{"compound": "Al1 Hf1 Mg2", "space_group": "P4/mmm, #123", "system": "lattice parameters set to Mg2HfIn values", "method": "MS2", "electronic DOS in a window of about ±0.2 eV centered on the Fermi energy [states/eV per atom]": 0.441, "Fermi-surface average of vF [10⁵ m/s]": 5.275}
{"compound": "Al1 Ba1 F1 O4 Sr2", "space_group": "I4/mcm, #140", "system": "(110) in-plane biaxial strain of -2.4%", "method": "PBEsol", "CBM effective mass [m_0]": 1.23}
{"compound": "In4Ga2N3As3", "space_group": "P-4m2", "method": "PBEsol", "wavenumber of the lowest-lying optical phonon at the Brillouin zone centre (negative if imaginary) [cm-1]": 28.08}
{"compound": "CsKMgPb", "space_group": "Amm2", "method": "PET-OMAD-S (machine-learned potential)", "ΔHf [eV per atom]": -0.13}